Computed values

hydroxylated β-Ga2O3(010), with 5.8 terminal OH and 5.8 bridging OH per nm², after replacing 2.9 OH per nm² by F, 1.37 nm² cell
functional: rev-vdW-DF2//r2SCAN+rVV10
shift of the vacuum level from the unmodified surface, relative to the potential deep in the slab: 0.76 eV

gaseous NiCl(OH)⁺, quartet, cation of: chloro(hydroxo)nickel
functional: ωB97X-D3(BJ)
harmonic vibrational frequency of mode 1 of 6 (ascending order): 80 cm^-1
harmonic vibrational frequency of mode 2 of 6 (ascending order): 97 cm^-1
harmonic vibrational frequency of mode 3 of 6 (ascending order): 345 cm^-1
harmonic vibrational frequency of mode 4 of 6 (ascending order): 519 cm^-1
harmonic vibrational frequency of mode 5 of 6 (ascending order): 690 cm^-1
harmonic vibrational frequency of mode 6 of 6 (ascending order): 3764 cm^-1

amorphous phase of InGaZnO4 (270 K/ps quench), H that isn't a hydroxyl's at an O vacancy holding one H (charge 0; with one electron trapped on metals)
functional: HSE06 on r2SCAN geometries
remark: not checked against measurements; a learned potential made the glass; such forms are almost never the stable ones; some sites may ionize in a larger cell; some sites aren't minima in HSE06
isotropic part of the hydrogen-1 hyperfine tensor averaged over 11 sites: 28 MHz
isotropic part of the hydrogen-1 hyperfine tensor (lowest of 11 sites): 5 MHz
maximum isotropic ¹H hyperfine coupling constant over 11 sites: 131 MHz
variability (1 SD) of the Fermi contact term of the ¹H hyperfine interaction across 11 sites: 38 MHz

MoSi2, [3-31]-oriented step edge on the (110) face, C11b structure, unreconstructed, one layer high, from the vicinal (5 4 -3) surface with terraces 10.2 Å wide, mean over the Si atoms with 8 neighbours within 3.13 Å
functional: DFT-PBEsol
displacement u⊥ from the bulk lattice site (normal to the vicinal plane, positive outwards): -0.03 Å
mean bond strain with respect to the bulk crystal: -0.4 %